First-principles data

Q: What does MS0 give for NdPt2SiGe (space group I4mm) (+2.4% shear strain between [001] and [100])?
A: The net spin moment is 0.6 μ_B/atom.

Q: What does GGA-PBEsol give for Pd8Mn (space group I4/mmm) (spins alternating (101) planes)?
A: The net spin moment is 0.0 μ_B/atom.

Q: What does GGA-PBEsol give for FeMnSi2Y (space group F222) (I-4m2 atomic arrangement)?
A: The net spin moment is 0.5 μ_B/atom.

Task: estimate the r2SCAN meta-GGA result for CrMo2N2Nb (space group P4mm) (+3% isotropic strain within the (001) plane) (remark: doubtful).
Answer: net spin moment 0.4 μ_B/atom

Task: estimate the r2SCAN meta-GGA result for CuMnRbTe2 (space group I-4m2) (uniaxial strain ∥ [001]: -1.2%).
Answer: net spin moment 1.0 μ_B/atom

Q: What does AM05 give for AuIn2Ni5 (space group I4/mmm)?
A: The net spin moment is 0.0 μ_B/atom.

Q: What does DFT-LDA give for CdMnSSe (space group Pmm2) (ferromagnetic order)?
A: The net spin moment is 1.2 μ_B/atom.

Task: estimate the optB86b-vdW+SOC result for Mn2N (space group Pnnm).
Answer: net spin moment 1.4 μ_B/atom

Q: What does r2SCAN meta-GGA give for K5FeO4 (space group Pmmn)?
A: The net spin moment is 0.5 μ_B/atom.

Task: estimate the r2SCAN meta-GGA result for TiFe4Ir (space group F-43m) (-1.2% uniaxial strain along [001]) (remark: doubtful).
Answer: net spin moment 1.7 μ_B/atom

Q: What does r2SCAN meta-GGA give for CrPd2Rh (space group P4/mmm) (on the lattice of CrNi2Rh)?
A: The net spin moment is 0.5 μ_B/atom.

Q: What does optPBE-vdW give for U4Te3O4 (space group I4/mmm) (+4.5% uniaxial strain along [001])?
A: The net spin moment is 0.9 μ_B/atom.

Task: estimate the r2SCAN meta-GGA result for CCrN4Ti4 (space group I4mm).
Answer: net spin moment 0.2 μ_B/atom

Q: What does PBEsol+SOC give for InMn2Ta (space group P4/mmm) (alternating spin-up and spin-down (110) planes)?
A: The net spin moment is 0.0 μ_B/atom.

Q: What does HSE06 hybrid DFT give for wurtz-stannite Cu2FeS4Si (+−+− spin arrangement)?
A: The net spin moment is 0.0 μ_B/atom.

Q: What does r2SCAN meta-GGA give for Fe2Ni7 (space group P-62m) (-1.2% isotropic strain within the (10-10) plane)?
A: The net spin moment is 1.2 μ_B/atom.